DFT results

anti-CdCl2-type Cs2O (R-3m), (11-20) surface, 6.2 Å film
functional: DFT-PBEsol
ionization potential: 2.41 eV

Al2BAs3, thin film exposing the (010) face, ~11 Å thick, indexed on the ordered crystal's axes
functional: DFT-HSE06
ionization potential: 5.05 eV

monoclinic MgSbSe2I(010) (C2/m), 8.1 Å thick film
functional: DFT (LDA)
ionization potential: 5.85 eV

trigonal ordered Ga0.25Al0.75As0.25Sb0.75(11-20) (P3m1), 4.3 Å thick film
functional: DFT-r2SCAN
ionization potential: 5.59 eV